First-principles data

crystal	space group	system	method	volume [Å³ per atom]
CdB2GeO6	R-3	-	LDA	9.4
gamma-molybdenum monocarbide	No. 187	(10-10) in-plane biaxial strain of +1%	HSE06	10.3
NaLi2Se8S	Imm2	-	HSE06	24.1
orthorhombic CoPdNi4	No. 65	(001) in-plane biaxial strain of +2.25%	PBEsol	11.4